Computed values

Q: What does r2SCAN give for VAl3 (space group I4/mmm) (D022 structure, in tension along [001], other stresses relaxed) (remark: run without spin, though a magnetic state lies lower at the highest stress)?
A: The distance between the V-Al neighbours that the load stretches most (at 0% tensile strain) is 2.782 Å, the distance between the V-Al neighbours that the load stretches most (at 1% tensile strain) is 2.795 Å, the distance between the V-Al neighbours that the load stretches most (at 2.5% tensile strain) is 2.816 Å, the distance between the V-Al neighbours that the load stretches most (at 5% tensile strain) is 2.852 Å, the distance between the V-Al neighbours that the load stretches most (at 7.5% tensile strain) is 2.889 Å and the distance between the V-Al neighbours that the load stretches most (at 10% tensile strain) is 2.926 Å.